First-principles data

| crystal | system | functional | remark | nuclear stopping power per unit atomic number density at 199 eV [eV Å²] | nuclear stopping power per unit atomic number density at 596 eV [eV Å²] | nuclear stopping power per unit atomic number density at 1987 eV [eV Å²] | nuclear stopping power per unit atomic number density at 5960 eV [eV Å²] |
|---|---|---|---|---|---|---|---|
| an isolated pair of neutral Pd and Ag atoms | lowest electronic state found, classical scattering by the repulsive part of the potential, Pd striking Ag at rest, by laboratory energy | scalar-relativistic r2SCAN | not checked against measurements | 505 | 975 | 1840 | 3060 |